Relaxed structures from a DFT study of a P vacancy near the interface of Al2O3 on In-terminated InP(001)

They can include metastable forms and reference structures, such as a clean host or a free molecule. Learned potentials proposed many of the starting structures, and made any amorphous part.

A periodic cell (Al58H2In56O98P47, charge +1), relaxed in r2SCAN:
261
Lattice="11.8136 0 0 0 11.8136 0 0.3338 0.4991 31.6408" pbc="T T T"
H 4.27 1.605 0.019
In 6.423 5.539 0.035
In 0.275 0.051 0.111
In 9.241 3.4 0.219
O 7.341 10.609 0.167
In 5.787 0.278 0.28
In 2.749 2.888 0.36
In 11.355 5.465 0.531
In 8.71 9.215 0.832
In 2.814 9.046 0.963
P 7.556 1.813 1.543
P 4.466 4.543 1.464
P 1.251 7.253 1.736
P 7.511 7.204 1.758
P 10.54 10.578 1.808
P 1.326 1.556 1.941
P 4.519 10.54 1.988
O 10.635 4.736 2.505
In 8.911 0.269 3.111
In 5.973 3.128 3.071
In 3.017 5.979 3.117
In 6.018 8.88 3.248
In 0.035 8.954 3.288
In 2.95 0.175 3.385
In 11.778 3.194 3.411
In 9.084 5.902 3.376
P 7.5 10.49 4.606
P 4.543 1.685 4.673
P 7.415 4.518 4.701
P 1.618 4.58 4.743
P 4.45 7.466 4.663
P 10.315 1.635 4.765
P 10.401 7.533 4.8
P 1.509 10.43 4.776
In 5.993 0.134 6.115
In 11.845 0.151 6.196
In 3.076 3.103 6.213
In 5.975 6.047 6.163
In 0.122 6.06 6.218
In 3.033 8.978 6.199
In 8.911 9.063 6.196
In 8.859 3.088 6.252
P 1.544 1.636 7.645
P 7.427 7.563 7.639
P 4.507 10.498 7.631
P 7.406 1.592 7.697
P 4.518 4.6 7.684
P 10.396 4.588 7.653
P 1.561 7.545 7.707
P 10.385 10.506 7.693
In 3.022 0.161 9.122
In 11.879 3.116 9.133
In 8.932 6.098 9.114
In 5.964 9.035 9.139
In 8.921 0.165 9.176
In 5.973 3.12 9.164
In 3.039 6.066 9.162
In 11.872 9.031 9.152
P 4.474 1.656 10.619
P 10.41 1.651 10.633
P 1.517 4.624 10.615
P 7.459 4.632 10.605
P 4.51 7.546 10.632
P 10.4 7.552 10.628
P 1.52 10.531 10.614
P 7.437 10.501 10.634
In 2.98 9.017 12.046
In 5.992 0.217 12.087
In 2.997 3.156 12.071
In 8.95 3.176 12.074
In 6.008 6.099 12.125
In 11.874 6.091 12.13
In 8.919 9.025 12.098
In 11.873 11.993 12.139
P 7.468 1.734 13.547
P 4.47 10.505 13.461
P 1.507 1.742 13.575
P 4.488 4.616 13.56
P 10.405 4.611 13.621
P 7.503 7.547 13.634
P 1.52 7.603 13.607
P 10.353 10.511 13.598
In 3.042 12.028 14.89
In 8.925 0.267 15.042
In 3.015 6.09 15.023
In 6 9.141 14.951
In 5.952 3.15 15.051
In 11.776 9.003 15.102
In 11.85 3.162 15.156
In 8.961 6.046 15.158
P 4.629 1.461 16.441
P 4.609 7.567 16.428
P 1.413 10.724 16.356
P 7.28 10.754 16.451
P 10.407 1.624 16.642
P 7.425 4.56 16.628
P 1.563 4.686 16.571
P 10.486 7.436 16.733
In 2.974 9.109 17.435
In 8.818 9.117 17.535
In 3.033 2.927 17.639
In 6.33 6.433 17.946
In 8.848 2.984 18.136
In 0.338 0.428 18.165
In 6.03 0.358 18.433
In 0.46 6.167 18.416
O 1.485 7.952 18.358
O 7.288 8.114 18.603
O 1.493 2.038 18.793
O 7.752 1.421 19.133
O 4.398 3.339 19.154
H 9.625 4.045 19.265
O 2.644 10.172 19.286
O 8.586 10.261 19.35
O 3.343 6.024 19.658
Al 1.277 9.021 19.722
O 4.29 0.706 19.754
O 5.592 10.261 19.798
O 0.672 4.629 19.903
Al 7.102 9.317 19.898
Al 4.554 4.849 19.983
O 6.037 5.842 19.965
O 11.381 9.368 19.966
O 11.504 11.811 20.095
Al 1.079 2.947 20.232
Al 10.061 10.68 20.304
Al 3.935 10.87 20.301
O 11.691 6.983 20.636
Al 4.33 2.263 20.727
Al 7.924 1.459 20.933
O 11.364 2.505 21.011
O 6.207 2.216 21.114
Al 3.041 6.851 21.12
O 2.225 8.371 21.09
O 2.542 2.974 21.241
O 9.483 0.487 21.325
Al 0.413 5.535 21.384
O 7.112 8.265 21.383
Al 6.146 6.749 21.52
Al 10.925 8.369 21.487
O 4.709 4.06 21.584
O 9.532 9.57 21.598
O 8.488 3.106 21.68
Al 11.322 0.823 21.762
O 3.128 10.702 21.977
Al 10.212 3.308 22.127
Al 6.646 3.72 22.096
O 2.074 5.701 22.137
O 4.489 6.973 22.136
O 7.262 12.01 22.137
O 4.224 1.229 22.333
O 10.898 4.935 22.406
O 1.168 0.952 22.543
O 6.887 5.484 22.54
Al 3.015 4.117 22.596
Al 2.107 9.31 22.605
O 9.82 7.426 22.669
Al 8.422 8.603 22.655
O 0.292 9.108 22.66
Al 5.907 1.142 22.773
Al 2.795 0.389 22.971
Al 8.893 11.586 23.008
O 10.779 11.522 23.216
O 10.896 2.384 23.474
O 6.458 2.744 23.561
Al 10.236 6.052 23.661
O 1.545 3.788 23.795
O 2.805 8.156 23.792
O 8.466 10.027 23.836
Al 0.949 2.1 23.944
O 4.073 4.824 23.866
Al 3.723 6.619 23.919
O 7.545 7.737 24.041
Al 11.715 10.271 23.953
O 8.751 1.158 24.197
Al 7.275 6.013 24.21
O 1.72 10.396 24.227
O 8.915 5.2 24.45
O 6.067 0.498 24.533
O 2.714 1.328 24.507
O 11.655 6.393 24.687
Al 7.241 1.807 24.803
Al 1.127 5.13 24.936
O 5.167 6.854 24.914
Al 10.224 1.725 25.115
Al 2.324 9.048 25.249
Al 8.152 8.996 25.246
O 11.999 1.505 25.421
Al 4.952 4.805 25.413
O 10.94 9.592 25.388
O 6.734 4.873 25.453
O 2.556 5.994 25.46
O 6.292 9.618 25.668
O 9.399 7.596 25.81
Al 8.451 4.162 25.931
Al 11.341 7.817 25.945
Al 3.605 1.569 26.009
O 10.146 3.38 26.037
Al 5.296 8.205 26.038
Al 5.948 11.331 25.977
O 4.521 3.15 26.127
O 7.727 2.537 26.289
O 1.211 8.378 26.413
O 3.67 8.879 26.352
O 9.697 0.513 26.522
O 0.956 4.382 26.547
O 4.479 11.978 26.69
Al 10.278 10.585 26.832
O 8.572 9.781 26.851
Al 0.688 1.093 27.014
O 4.438 5.495 27.112
Al 2.524 5.222 27.234
O 12.058 11.262 27.186
O 2.328 1.597 27.282
Al 11.331 3.701 27.342
Al 9.338 6.645 27.282
O 6.499 7.547 27.253
O 6.831 12.087 27.34
O 11.091 6.678 27.389
O 8.669 5.057 27.497
Al 8.351 1.209 27.6
Al 2.594 8.225 27.795
Al 4.762 3.775 27.871
Al 7.626 8.774 27.977
O 11.511 2.092 28.12
Al 5.527 6.387 28.332
O 1.894 6.581 28.271
O 10.859 9.45 28.285
O 3.033 3.916 28.411
Al 5.325 0.547 28.473
O 4.247 7.817 28.526
O 4.84 2.229 28.646
O 6.197 4.649 28.572
O 8.798 7.616 28.628
O 8.746 2.609 28.746
Al 0.396 10.48 28.731
Al 12.047 6.298 28.818
Al 3.036 2.014 28.893
Al 7.901 4.166 28.918
O 1.979 9.637 28.855
O 11.668 4.547 28.95
O 9.033 11.981 29.065
O 6.699 9.615 29.188
O 3.644 12.034 29.247
Al 10.413 1.3 29.4
Al 10.106 8.431 29.516
Al 5.301 8.607 29.731
O 11.695 11.791 29.83
O 6.37 12.113 29.897
O 6.013 7.01 30.011
Al 3.018 10.614 29.969
Al 7.823 10.97 30.029
O 11.312 7.258 30.116
Al 0.551 3.439 30.21
O 1.916 2.276 30.252
O 9.158 9.562 30.408
O 8.063 4.763 30.582
O 4.209 9.519 30.695
O 10.95 2.409 30.761
O 1.268 4.583 31.365
O 2.061 10.896 31.404

A periodic cell (Al58H2In56O98P47, charge +2, net moment 1 μB), relaxed in r2SCAN:
261
Lattice="11.8136 0 0 0 11.8136 0 0.3338 0.4991 31.6408" pbc="T T T"
H 4.248 1.554 0.026
In 6.416 5.51 0.019
O 7.306 10.591 0.159
In 0.226 11.751 0.175
In 5.703 0.22 0.259
In 2.712 2.868 0.329
In 9.088 3.098 0.396
In 11.514 5.791 0.492
In 8.652 9.184 0.828
In 2.885 9.085 0.956
P 4.445 4.495 1.425
P 7.43 1.656 1.649
P 7.405 7.202 1.722
O 10.236 4.349 1.842
P 1.366 7.327 1.802
P 10.484 10.508 1.843
P 1.308 1.495 1.888
P 4.526 10.56 2.041
In 5.89 3.095 3.107
In 3.038 5.916 3.133
In 8.866 0.161 3.195
In 11.632 3.111 3.181
In 9.007 5.807 3.156
In 5.959 8.839 3.276
In 11.828 8.927 3.328
In 2.901 0.148 3.407
P 1.468 4.505 4.59
P 7.401 4.492 4.644
P 7.444 10.41 4.646
P 10.28 1.619 4.727
P 4.478 1.653 4.693
P 4.417 7.414 4.685
P 10.34 7.39 4.678
P 1.471 10.406 4.794
In 5.945 0.098 6.136
In 11.803 0.136 6.198
In 2.953 3.083 6.162
In 8.823 3.065 6.228
In 0.065 5.991 6.17
In 5.965 6.001 6.16
In 2.99 8.935 6.214
In 8.892 8.943 6.163
P 1.495 1.608 7.643
P 10.36 4.546 7.638
P 4.45 4.555 7.623
P 7.403 7.505 7.641
P 10.343 10.442 7.642
P 4.467 10.456 7.632
P 7.377 1.566 7.673
P 1.499 7.481 7.665
In 5.918 3.089 9.133
In 11.839 3.087 9.142
In 3.004 6.031 9.139
In 8.91 6.052 9.124
In 5.941 8.997 9.138
In 11.839 8.991 9.131
In 2.988 11.947 9.121
In 8.891 11.929 9.148
P 4.445 1.627 10.605
P 10.373 1.605 10.613
P 1.491 4.596 10.602
P 7.415 4.588 10.583
P 4.476 7.508 10.61
P 10.376 7.52 10.617
P 1.486 10.492 10.592
P 7.412 10.469 10.62
In 2.96 8.992 12.036
In 5.972 0.194 12.08
In 2.975 3.133 12.066
In 8.918 3.14 12.061
In 5.983 6.07 12.116
In 11.857 6.068 12.129
In 8.901 8.999 12.093
In 11.85 11.962 12.13
P 4.451 10.482 13.45
P 7.446 1.706 13.543
P 1.487 1.714 13.561
P 4.469 4.59 13.552
P 10.382 4.582 13.602
P 7.482 7.521 13.619
P 1.506 7.581 13.6
P 10.335 10.485 13.59
In 5.991 9.126 14.944
In 3.031 12.012 14.886
In 8.916 0.247 15.04
In 3.007 6.075 15.021
In 5.939 3.132 15.052
In 11.838 3.144 15.147
In 8.949 6.025 15.149
In 11.769 8.99 15.1
P 4.619 1.443 16.442
P 4.606 7.552 16.422
P 1.405 10.71 16.355
P 7.272 10.738 16.447
P 10.401 1.607 16.636
P 7.414 4.548 16.624
P 1.555 4.668 16.564
P 10.479 7.419 16.724
In 2.978 9.102 17.432
In 8.82 9.109 17.533
In 3.04 2.923 17.645
In 6.333 6.431 17.946
In 8.847 2.976 18.129
In 0.347 0.431 18.164
In 6.035 0.354 18.438
In 0.462 6.162 18.406
O 1.492 7.944 18.36
O 7.288 8.113 18.604
O 1.498 2.04 18.801
O 7.754 1.419 19.141
O 4.408 3.34 19.159
H 9.634 4.034 19.253
O 2.658 10.168 19.282
O 8.601 10.258 19.348
O 3.375 6.034 19.655
Al 1.289 9.014 19.723
O 4.302 0.712 19.765
O 5.607 10.269 19.803
O 0.688 4.64 19.906
Al 7.114 9.32 19.898
Al 4.576 4.85 19.985
O 6.064 5.837 19.97
O 11.398 9.378 19.97
O 11.514 11.821 20.097
Al 1.093 2.957 20.239
Al 10.074 10.685 20.303
Al 3.944 10.873 20.301
O 11.714 7 20.646
Al 4.342 2.269 20.736
Al 7.936 1.47 20.942
O 11.382 2.516 21.027
O 6.221 2.229 21.128
Al 3.067 6.86 21.115
O 2.247 8.378 21.094
O 9.497 0.499 21.333
O 2.556 2.986 21.251
Al 0.437 5.549 21.387
O 7.137 8.273 21.387
Al 6.175 6.755 21.517
Al 10.947 8.384 21.495
O 4.726 4.073 21.591
O 9.554 9.582 21.604
O 8.505 3.119 21.69
Al 11.341 0.829 21.758
O 3.142 10.717 21.978
Al 10.23 3.324 22.137
Al 6.668 3.736 22.102
O 2.101 5.714 22.138
O 4.516 6.988 22.135
O 7.28 12.033 22.161
O 4.237 1.245 22.349
O 10.923 4.95 22.412
O 1.181 0.968 22.56
Al 3.039 4.132 22.601
O 6.913 5.499 22.551
Al 2.13 9.321 22.603
O 9.846 7.445 22.686
Al 8.444 8.62 22.66
O 0.315 9.13 22.668
Al 5.921 1.167 22.787
Al 2.809 0.399 22.985
Al 8.911 11.613 23.02
O 10.797 11.55 23.23
O 10.913 2.419 23.499
O 6.477 2.77 23.576
Al 10.272 6.068 23.667
O 1.574 3.81 23.816
O 2.832 8.171 23.797
O 8.493 10.049 23.841
O 4.099 4.848 23.871
Al 3.768 6.644 23.901
Al 0.965 2.125 23.955
Al 11.745 10.3 23.954
O 7.567 7.761 24.054
O 8.768 1.179 24.225
Al 7.312 6.034 24.216
O 1.753 10.42 24.229
O 2.732 1.347 24.523
O 8.95 5.227 24.472
O 6.074 0.53 24.555
O 11.692 6.415 24.697
Al 7.256 1.835 24.821
O 5.194 6.873 24.922
Al 1.166 5.153 24.955
Al 10.246 1.755 25.125
Al 8.181 9.024 25.248
Al 2.359 9.073 25.248
O 12.02 1.548 25.448
Al 4.981 4.838 25.418
O 10.981 9.63 25.402
O 6.768 4.902 25.471
O 2.601 6.004 25.493
O 6.322 9.645 25.687
O 9.431 7.63 25.812
Al 8.473 4.189 25.95
Al 11.376 7.851 25.936
Al 3.625 1.607 26.017
Al 5.328 8.226 26.041
Al 5.959 11.356 25.989
O 4.558 3.181 26.144
O 10.162 3.404 26.06
O 7.744 2.562 26.316
O 1.248 8.404 26.416
O 3.704 8.908 26.357
O 9.726 0.547 26.549
O 0.981 4.42 26.576
O 4.491 12.01 26.717
Al 10.314 10.619 26.839
O 8.61 9.812 26.856
Al 0.71 1.147 27.041
O 4.51 5.52 27.135
Al 2.571 5.256 27.244
O 12.083 11.317 27.22
O 2.349 1.657 27.296
Al 9.369 6.676 27.278
O 6.537 7.569 27.258
Al 11.349 3.739 27.35
O 11.12 6.732 27.393
O 6.844 12.111 27.35
O 8.718 5.08 27.527
Al 8.363 1.226 27.6
Al 2.624 8.262 27.794
Al 4.826 3.81 27.887
Al 7.66 8.802 27.969
O 11.541 2.146 28.172
Al 5.578 6.415 28.341
O 1.931 6.615 28.286
O 10.892 9.495 28.309
O 3.091 3.969 28.424
Al 5.32 0.581 28.469
O 4.281 7.848 28.535
O 6.27 4.675 28.64
O 8.83 7.642 28.632
O 4.869 2.268 28.672
O 8.804 2.621 28.776
Al 12.081 6.328 28.797
Al 0.414 10.54 28.761
Al 3.052 2.093 28.9
O 1.997 9.676 28.857
Al 7.988 4.196 28.965
O 11.65 4.6 28.957
O 9.03 12.01 29.086
O 6.735 9.631 29.188
O 3.631 12.1 29.276
Al 10.372 1.381 29.409
Al 10.131 8.465 29.513
Al 5.336 8.637 29.732
O 11.682 11.861 29.865
O 6.359 12.116 29.89
O 6.049 7.033 30.021
Al 3.036 10.649 29.962
Al 7.826 10.986 30.023
O 11.35 7.284 30.118
Al 0.503 3.502 30.229
O 1.923 2.406 30.253
O 9.188 9.585 30.418
O 8.223 4.75 30.677
O 4.252 9.574 30.687
O 10.868 2.521 30.809
O 1.13 4.661 31.41
O 2.057 10.868 31.398

A periodic cell (Al58H2In56O98P47, net moment 1 μB), relaxed in r2SCAN:
261
Lattice="11.8136 0 0 0 11.8136 0 0.3338 0.4991 31.6408" pbc="T T T"
In 0.31 0.067 0.113
In 6.416 5.555 0.055
In 9.213 3.375 0.234
O 7.361 10.605 0.165
In 5.811 0.292 0.299
In 2.756 2.917 0.384
In 11.294 5.485 0.602
In 8.738 9.205 0.817
In 2.878 9.077 1.015
P 4.473 4.572 1.505
P 7.522 1.796 1.575
P 1.296 7.283 1.707
P 7.517 7.221 1.772
P 10.555 10.587 1.802
P 1.35 1.561 1.967
P 4.57 10.595 2.008
O 10.644 4.694 2.626
In 8.909 0.258 3.112
In 5.96 3.128 3.09
In 3.026 6.042 3.124
In 6.033 8.894 3.252
In 0.078 8.952 3.259
In 2.969 0.188 3.402
In 9.102 5.902 3.379
In 11.8 3.168 3.455
P 7.515 10.487 4.633
P 4.545 1.696 4.715
P 7.42 4.526 4.714
P 4.48 7.484 4.697
P 10.319 1.608 4.791
P 1.646 4.595 4.754
P 10.423 7.552 4.795
P 1.522 10.436 4.786
In 6.007 0.138 6.123
In 11.859 0.142 6.209
In 3.084 3.123 6.235
In 8.87 3.092 6.247
In 0.133 6.066 6.203
In 5.994 6.055 6.177
In 3.045 8.988 6.205
In 8.936 9.061 6.202
P 4.518 10.506 7.649
P 1.55 1.643 7.662
P 7.419 1.6 7.711
P 4.534 4.611 7.71
P 10.408 4.595 7.657
P 1.568 7.549 7.715
P 7.449 7.567 7.66
P 10.398 10.505 7.717
In 3.03 0.169 9.126
In 11.884 3.122 9.135
In 8.948 6.098 9.119
In 5.976 9.038 9.141
In 8.931 0.169 9.18
In 5.984 3.123 9.172
In 3.045 6.075 9.166
In 11.884 9.028 9.16
P 4.482 1.661 10.633
P 10.417 1.656 10.645
P 1.523 4.63 10.625
P 7.47 4.635 10.618
P 4.518 7.553 10.643
P 10.411 7.553 10.644
P 1.529 10.535 10.626
P 7.445 10.505 10.645
In 2.987 9.02 12.049
In 5.999 0.219 12.091
In 3.002 3.161 12.073
In 8.956 3.177 12.08
In 6.014 6.101 12.126
In 11.882 6.092 12.137
In 8.926 9.027 12.1
In 11.878 11.995 12.14
P 4.475 10.507 13.468
P 1.511 1.746 13.581
P 7.472 1.736 13.556
P 4.492 4.62 13.567
P 10.41 4.613 13.63
P 7.508 7.55 13.641
P 1.527 7.607 13.617
P 10.357 10.513 13.605
In 3.044 12.03 14.888
In 8.928 0.267 15.044
In 3.018 6.091 15.026
In 6.003 9.141 14.952
In 5.954 3.151 15.052
In 11.778 9.003 15.104
In 11.853 3.162 15.158
In 8.963 6.047 15.159
P 4.628 1.463 16.441
P 4.611 7.568 16.432
P 1.414 10.725 16.356
P 7.28 10.755 16.451
P 10.408 1.624 16.645
P 7.425 4.562 16.63
P 1.562 4.689 16.574
P 10.487 7.436 16.737
In 2.976 9.111 17.435
In 8.817 9.117 17.532
In 3.03 2.928 17.636
In 6.328 6.432 17.946
In 8.848 2.986 18.135
In 0.339 0.425 18.163
In 6.025 0.359 18.428
In 0.458 6.168 18.418
O 1.486 7.953 18.355
O 7.288 8.113 18.6
O 1.492 2.036 18.792
O 7.748 1.421 19.124
O 4.394 3.338 19.15
H 9.624 4.047 19.263
O 2.638 10.174 19.286
O 8.581 10.262 19.345
O 4.284 0.705 19.749
O 3.336 6.02 19.655
Al 1.273 9.02 19.719
O 5.587 10.259 19.795
O 0.666 4.625 19.902
Al 7.098 9.317 19.894
Al 4.548 4.847 19.981
O 6.03 5.842 19.962
O 11.375 9.363 19.956
O 11.507 11.804 20.093
Al 1.075 2.944 20.231
Al 10.058 10.678 20.299
Al 3.93 10.87 20.3
O 11.689 6.98 20.628
Al 4.326 2.261 20.725
Al 7.918 1.456 20.925
O 11.359 2.501 21.005
O 6.201 2.212 21.102
Al 3.036 6.848 21.118
O 2.223 8.369 21.085
O 2.539 2.972 21.238
O 9.478 0.483 21.311
Al 0.406 5.531 21.383
O 7.105 8.262 21.376
Al 6.138 6.746 21.52
Al 10.92 8.364 21.479
O 4.705 4.055 21.58
O 9.526 9.563 21.588
O 8.482 3.102 21.67
Al 11.32 0.819 21.757
O 3.125 10.699 21.974
Al 10.205 3.304 22.123
Al 6.638 3.715 22.089
O 2.068 5.698 22.131
O 4.482 6.969 22.131
O 7.257 12.003 22.12
O 4.22 1.222 22.328
O 10.886 4.932 22.396
O 1.166 0.951 22.537
O 6.882 5.478 22.532
Al 3.007 4.114 22.596
Al 8.416 8.597 22.647
O 0.289 9.104 22.647
Al 2.104 9.307 22.602
O 9.813 7.42 22.656
Al 5.902 1.131 22.768
Al 2.79 0.385 22.974
Al 8.89 11.578 22.995
O 10.777 11.511 23.192
O 10.89 2.383 23.469
O 6.453 2.733 23.547
Al 10.224 6.048 23.656
O 1.534 3.786 23.785
O 2.797 8.155 23.788
O 8.457 10.021 23.822
Al 0.941 2.098 23.939
O 4.067 4.819 23.862
Al 3.703 6.612 23.927
Al 11.711 10.266 23.942
O 7.536 7.73 24.028
O 8.756 1.15 24.175
Al 7.267 6.006 24.206
O 1.716 10.393 24.218
O 8.905 5.193 24.443
O 6.074 0.486 24.522
O 2.711 1.329 24.504
O 11.649 6.391 24.667
Al 7.247 1.797 24.783
Al 1.109 5.123 24.933
O 5.157 6.854 24.904
Al 10.212 1.728 25.122
Al 2.313 9.043 25.249
Al 8.138 8.993 25.235
O 11.991 1.498 25.409
Al 4.943 4.804 25.414
O 6.722 4.87 25.444
O 2.539 5.992 25.44
O 10.927 9.587 25.364
O 6.279 9.618 25.649
O 9.39 7.595 25.795
Al 8.441 4.16 25.939
Al 11.328 7.812 25.938
Al 3.602 1.568 26.012
O 10.143 3.385 26.042
Al 5.287 8.204 26.029
Al 5.951 11.333 25.979
O 4.511 3.152 26.122
O 7.729 2.532 26.255
O 3.66 8.865 26.35
O 1.196 8.379 26.409
O 9.683 0.513 26.511
O 0.951 4.366 26.539
O 4.477 11.975 26.676
O 8.554 9.786 26.83
Al 10.265 10.586 26.808
Al 0.69 1.082 26.998
O 4.417 5.5 27.1
Al 2.513 5.211 27.228
O 6.481 7.553 27.247
O 12.068 11.248 27.15
O 2.324 1.592 27.278
Al 9.329 6.643 27.271
O 6.83 12.09 27.344
Al 11.33 3.686 27.356
O 11.082 6.636 27.35
O 8.632 5.072 27.49
Al 8.345 1.232 27.617
Al 2.595 8.212 27.801
Al 4.744 3.777 27.873
Al 7.613 8.78 27.967
O 11.489 2.057 28.096
O 10.842 9.453 28.229
Al 5.506 6.398 28.34
O 1.885 6.572 28.25
O 3.02 3.911 28.406
Al 5.329 0.547 28.487
O 4.239 7.816 28.538
O 4.829 2.225 28.633
O 6.156 4.67 28.576
O 8.79 7.628 28.604
O 8.635 2.641 28.725
Al 0.413 10.438 28.682
Al 12.035 6.29 28.803
Al 3.027 2.005 28.9
Al 7.856 4.195 28.93
O 1.994 9.623 28.853
O 11.675 4.528 28.957
O 9.055 11.998 29.066
O 6.692 9.629 29.176
O 3.645 12.022 29.24
Al 10.503 1.203 29.412
Al 10.103 8.446 29.483
Al 5.303 8.617 29.738
O 11.749 11.719 29.814
O 6.38 12.125 29.906
O 6.016 7.024 30.014
O 11.322 7.308 30.029
Al 3.017 10.611 29.989
Al 7.833 10.979 30.032
O 1.895 2.256 30.242
Al 0.544 3.436 30.253
O 9.16 9.576 30.381
O 8.032 4.793 30.585
O 4.223 9.53 30.705
O 10.989 2.326 30.751
O 1.249 4.563 31.417
O 2.098 10.913 31.438
H 4.567 2.169 31.615
